Within r2SCAN+rVV10, the etch step (*O)3SiF + H2O(g) → (*O)2SiF(OH) + *OH (H2O breaking the Si-O back bond) on a-SiO₂ with a free-OH surface coverage of 1.4 groups/nm² (Si site with initial bond lengths Si-F 1.58 Å and Si-O 1.62, 1.64, 1.66 Å, breaking the 1.66 Å bond, 1.45 nm² cell) (remark: one patch of a glass that a learned potential made; one site of one small amorphous model; the surface is metastable, as it has a lower form; charges from the smooth valence density) is found to have a sum of the Bader charges of the atoms from the gas phase at the TS of -0.05 e and a sum of the Bader charges of the atoms from the gas phase (products adsorbed) of -0.11 e.